Calculated properties

gas-phase ligand-exchange reaction Al(CH3)2Cl + AlI3 → Al(CH3)2I + AlClI2 / ωB97X-D3(BJ) / length of the newly formed Al–I bond in the first product 2.47 Å / BO_Mayer(Al–I) of the new bond in product 1 1.13 / Hirshfeld atomic charge of aluminum in product 1 0.53 e